Q: What does PET-OMat-S (machine-learned potential) give for Cu5SnSb in P4/mmm (remark: without LO-TO splitting)?
A: The highest phonon wavenumber at q = 0 (without LO–TO splitting) is 190 1/cm.

Q: What does GGA-PBEsol give for SnBi<sub>12</sub>O<sub>20</sub> in I23, #197 (-2.4% uniaxial strain parallel to [111]) (remark: without LO-TO splitting)?
A: The highest phonon wavenumber at q = 0 (without LO–TO splitting) is 622 1/cm.

Task: estimate the PET-MAD-S 1.6 (machine-learned potential) result for Ba2Cd3AuGe4 in C222 (remark: without LO-TO splitting).
Answer: highest phonon wavenumber at q = 0 (without LO–TO splitting) 203 1/cm

Task: estimate the r²SCAN result for PbSi<sub>3</sub>CGe<sub>3</sub> in Pmm2, #25 (+1.2% (100) biaxial strain) (remark: without LO-TO splitting).
Answer: highest phonon wavenumber at q = 0 (without LO–TO splitting) 726 1/cm

Q: What does rVV10 give for SbNTe in P21/c (remark: without LO-TO splitting)?
A: The highest phonon wavenumber at q = 0 (without LO–TO splitting) is 2277 1/cm.

Q: What does LDA give for B2 TiRu in Pm-3m (+6.75% shear strain between [001] and [110]) (remark: without LO-TO splitting)?
A: The highest phonon wavenumber at q = 0 (without LO–TO splitting) is 258 1/cm.

Task: estimate the GGA-PBEsol result for CaNa<sub>2</sub>GeCl<sub>6</sub> in R3, #146 (at 0.5 GPa) (remark: without LO-TO splitting).
Answer: highest phonon wavenumber at q = 0 (without LO–TO splitting) 244 1/cm

Q: What does r²SCAN+D3(BJ) give for TeCl<sub>3</sub> in Cm, #8 (at 6 GPa) (remark: without LO-TO splitting)?
A: The highest phonon wavenumber at q = 0 (without LO–TO splitting) is 337 1/cm.

Task: estimate the GGA-PBEsol result for SnInTi<sub>6</sub> in Pm-3, #200 (remark: without LO-TO splitting).
Answer: highest phonon wavenumber at q = 0 (without LO–TO splitting) 315 1/cm

Q: What does PET-MAD-S 1.6 (machine-learned potential) give for CdCaGe in P4/nmm, #129 (remark: without LO-TO splitting)?
A: The highest phonon wavenumber at q = 0 (without LO–TO splitting) is 186 1/cm.

Q: What does r²SCAN give for monoclinic Cs4TeSeS4 in #8 (remark: without LO-TO splitting)?
A: The highest phonon wavenumber at q = 0 (without LO–TO splitting) is 373 1/cm.

Q: What does SevenNet-l3i5 (machine-learned potential) give for LaAuZn2Ga in I-4m2 (remark: without LO-TO splitting)?
A: The highest phonon wavenumber at q = 0 (without LO–TO splitting) is 193 1/cm.

Task: estimate the r²SCAN result for GaAlIn2S6 in P1 (on the lattice of In2AlGaSe6) (remark: without LO-TO splitting).
Answer: highest phonon wavenumber at q = 0 (without LO–TO splitting) 473 1/cm

Task: estimate the GGA-PBEsol result for AgCsH<sub>4</sub>N<sub>2</sub> in Pm, #6 (remark: without LO-TO splitting).
Answer: highest phonon wavenumber at q = 0 (without LO–TO splitting) 3289 1/cm

Task: estimate the HSE result for Cr2N in P63/mmc (remark: without LO-TO splitting).
Answer: highest phonon wavenumber at q = 0 (without LO–TO splitting) 648 1/cm

Q: What does GGA-PBEsol give for RhMgKH<sub>6</sub> in F-43m, #216 (remark: without LO-TO splitting)?
A: The highest phonon wavenumber at q = 0 (without LO–TO splitting) is 1908 1/cm.

Task: estimate the LDA result for GaInTe<sub>2</sub> in P3m1, #156 (remark: without LO-TO splitting).
Answer: highest phonon wavenumber at q = 0 (without LO–TO splitting) 251 1/cm

Task: estimate the HSE12s+SOC result for InCu<sub>2</sub>W in P4/mmm, #123 (remark: without LO-TO splitting).
Answer: highest phonon wavenumber at q = 0 (without LO–TO splitting) 207 1/cm

Task: estimate the r²SCAN result for AgInCl4 in #82 (at 6 GPa) (remark: without LO-TO splitting).
Answer: highest phonon wavenumber at q = 0 (without LO–TO splitting) 339 1/cm

Q: What does GGA-PBEsol give for BaSnZnSb2 in Cmc21 (at 2 GPa) (remark: without LO-TO splitting)?
A: The highest phonon wavenumber at q = 0 (without LO–TO splitting) is 168 1/cm.

Q: What does r²SCAN+D3(BJ) give for Bi4S3SeTe2 in R3m (remark: without LO-TO splitting)?
A: The highest phonon wavenumber at q = 0 (without LO–TO splitting) is 241 1/cm.

Task: estimate the r²SCAN result for La2Y2O4TeSe in Amm2 (+2% biaxial strain in the (001) plane) (remark: without LO-TO splitting).
Answer: highest phonon wavenumber at q = 0 (without LO–TO splitting) 555 1/cm

Q: What does r²SCAN give for Mn<sub>6</sub>N in P-31m, #162 (+0.8% (0001) biaxial strain) (remark: without LO-TO splitting)?
A: The highest phonon wavenumber at q = 0 (without LO–TO splitting) is 662 1/cm.

Task: estimate the GGA-PBEsol result for Zr<sub>2</sub>SiGeO<sub>8</sub> in I-4m2, #119 (+1% (110) biaxial strain) (remark: without LO-TO splitting).
Answer: highest phonon wavenumber at q = 0 (without LO–TO splitting) 942 1/cm

Q: What does GFN1-xTB (tight binding) give for AlB<sub>3</sub>P<sub>3</sub>As in Pm, #6 (remark: without LO-TO splitting)?
A: The highest phonon wavenumber at q = 0 (without LO–TO splitting) is 711 1/cm.

Q: What does GGA-PBEsol give for CrB-type NiB (+4.5% [010]/[100] shear strain) (remark: without LO-TO splitting)?
A: The highest phonon wavenumber at q = 0 (without LO–TO splitting) is 788 1/cm.

Task: estimate the PET-OMat-S (machine-learned potential) result for W<sub>3</sub>Hf<sub>2</sub>CN<sub>4</sub> in P3m1, #156 (remark: without LO-TO splitting).
Answer: highest phonon wavenumber at q = 0 (without LO–TO splitting) 655 1/cm

Q: What does r²SCAN give for Al<sub>4</sub>Ag in R-3m, #166 (-2% uniaxial strain parallel to [11-20]) (remark: without LO-TO splitting)?
A: The highest phonon wavenumber at q = 0 (without LO–TO splitting) is 335 1/cm.

Task: estimate the GGA-PBEsol result for MoV<sub>2</sub>Si in Ama2, #40 (remark: without LO-TO splitting).
Answer: highest phonon wavenumber at q = 0 (without LO–TO splitting) 366 1/cm

Task: estimate the PET-OMAD-S (machine-learned potential) result for GaAl3AsSb3 in Amm2 (at 4 GPa) (remark: without LO-TO splitting).
Answer: highest phonon wavenumber at q = 0 (without LO–TO splitting) 370 1/cm

Q: What does GGA-PBEsol give for Ti<sub>3</sub>HfP<sub>2</sub> in I4mm, #107 (remark: without LO-TO splitting)?
A: The highest phonon wavenumber at q = 0 (without LO–TO splitting) is 402 1/cm.

Q: What does GGA-PBEsol give for Cu<sub>2</sub>Mg<sub>2</sub>La in I4/mmm, #139 (remark: without LO-TO splitting)?
A: The highest phonon wavenumber at q = 0 (without LO–TO splitting) is 308 1/cm.